Task: estimate the r²SCAN+D3(BJ) result for thiourea (CH4N2S) phase VI (at 1.5 GPa).
Answer: computed direct gap Eg,dir 3.588 eV